{"compound": "U2Ta4Al7", "space_group": "R-3m", "system": "(0001) surface, slab: large", "method": "r2SCAN", "DFT-r2SCAN adsorption energy of atomic hydrogen [eV]": -0.31}